Simulation summary

DFT-r2SCAN predicts that A15 PtNb3 ((001) biaxial strain, ε_∥ = +2%, ε_⊥ = 0) has an average nearest-neighbor distance ⟨d_NN⟩ of 2.686 angstrom, a minimum distance from Pt to its nearest neighbors of 2.902 angstrom and a longest center-to-vertex distance in the Pt coordination polyhedron of 2.945 angstrom.
DFT-PBEsol gives tetragonal AgScOSe (space group I4_1md) (keeping the GdAgOSe lattice) an average nearest-neighbor distance ⟨d_NN⟩ of 2.268 angstrom and an avg. 1NN shell distance (Sc site) of 1.865 angstrom.
DFT (LDA) predicts that trigonal Nb2HfCN2 (space group P3m1) ((0001) biaxial strain, ε_∥ = +3%, ε_⊥ = 0) has an average nearest-neighbor distance ⟨d_NN⟩ of 2.241 angstrom, a minimum distance from C to its nearest neighbors of 2.248 angstrom and a longest center-to-vertex distance in the C coordination polyhedron of 2.279 angstrom.
DFT-r2SCAN gives MgPb4S3Se2 (space group Cm) (+1.5% shear strain between [001] and [010]) an average nearest-neighbor distance ⟨d_NN⟩ of 2.787 angstrom, a minimum distance from S to its nearest neighbors of 2.626 angstrom and a longest center-to-vertex distance in the S coordination polyhedron of 3.167 angstrom.
DFT-PBE predicts that a 2D form of Ga2SeS (both in-plane lattice constants changed by +3%) has an average nearest-neighbor distance ⟨d_NN⟩ of 2.426 angstrom, a thickness d from the bottommost to the topmost atom of 4.819 angstrom, a minimum distance from Se to its nearest neighbors of 2.510 angstrom and a longest center-to-vertex distance in the Se coordination polyhedron of 2.527 angstrom.
DFT-PBEsol gives crednerite MnCuO2 (sheared by +5.4% between the [001] and [010] axes) (remark: not the ground state) an average nearest-neighbor distance ⟨d_NN⟩ of 1.848 angstrom, a minimum distance from O to its nearest neighbors of 1.824 angstrom and a longest center-to-vertex distance in the O coordination polyhedron of 1.940 angstrom.
DFT-PBEsol gives monoclinic PdIrMn2 (space group C2/m) ((001) biaxial strain, ε_∥ = +2%, ε_⊥ = 0) an average nearest-neighbor distance ⟨d_NN⟩ of 2.641 angstrom, a minimum distance from Ir to its nearest neighbors of 2.633 angstrom and a longest center-to-vertex distance in the Ir coordination polyhedron of 2.816 angstrom.
r2SCAN+rVV10 predicts that orthorhombic Mo3TiS4Se4 (space group Pmm2) ((010) biaxial strain, ε_∥ = +3%, ε_⊥ = 0) has an average nearest-neighbor distance ⟨d_NN⟩ of 2.493 angstrom, a minimum distance from Mo to its nearest neighbors of 2.455 angstrom and a longest center-to-vertex distance in the Mo coordination polyhedron of 2.546 angstrom.